Within PBEsol, cubic BaSrZrHfO6 (F-43m, cubic) (remark: doubtful) is found to have a hole mass (harmonic mean over directions) of 1.217 m_e.
Within r²SCAN, trigonal HfSiC2 (P3m1, trigonal) (remark: doubtful) is found to have a hole mass (harmonic mean over directions) of 2.775 m_e.
Within PBE+D3(BJ)-ATM, LuOBiS2 (P4/nmm) is found to have a hole mass (harmonic mean over directions) of 0.205 m_e.
Within PBE, PbCaHf2O6 (P4/mmm) (remark: doubtful) is found to have a hole mass (harmonic mean over directions) of 1.582 m_e.
A sheet of In3GaSe3S was studied in MS2 (remark: doubtful), where its hole mass (harmonic mean over directions) equals 6.428 m_e.
Within LDA, rhombohedral Al2AsSb (R3m, rhombohedral) is found to have a hole mass (harmonic mean over directions) of 0.175 m_e, a shear modulus (Hill average) of 36.50 GPa, a Young's modulus (Hill average) of 91.85 GPa, an elastic constant C11 of 117.5 GPa and an elastic constant C12 of 38.35 GPa.
Within PBE, rhombohedral Zr3Ge3N8 (R3, rhombohedral) is found to have a hole mass (harmonic mean over directions) of 1.407 m_e.
Within LDA, trigonal In3GaSe2S2 (P3m1, trigonal) (-1.2% biaxial strain in the (0001) plane) is found to have a hole mass (harmonic mean over directions) of 0.221 m_e.
Within AM05, trigonal Pb3S2Se (P-3m1, trigonal) (remark: doubtful) is found to have a hole mass (harmonic mean over directions) of 0.123 m_e.
α-cristobalite-like CO2 (P41212) was studied in PBEsol+D3, where its hole mass (harmonic mean over directions) equals 1.396 m_e.
Within PBEsol, orthorhombic NaTa3O8 (Pmmn, orthorhombic) (+2.4% uniaxial strain along [010], other dimensions held) (remark: doubtful) is found to have a hole mass (harmonic mean over directions) of 2.598 m_e.
Within PBE, Cd6Te5Se (P31m) is found to have a hole mass (harmonic mean over directions) of 0.161 m_e.